Simulation summary

PET-OMAD-S (machine-learned potential) run on Cu1 Ru1 Ta2 (#139) (remark: without LO-TO splitting) finished: maximum zone-center phonon frequency (no LO-TO splitting) = 226 cm^-1